Simulation summary

According to GGA-PBEsol, SnPd2SeS2 (space group #12) (remark: without LO-TO splitting) has a highest phonon wavenumber at q = 0 (without LO–TO splitting) of 318 1/cm.
At the PET-OMat-S+D3(BJ) (machine-learned potential) level, Sc4In3N7 (space group I4/mmm) (I4/mmm order with 19% unlike pairs) shows a ΔEf of -1.1 eV/atom.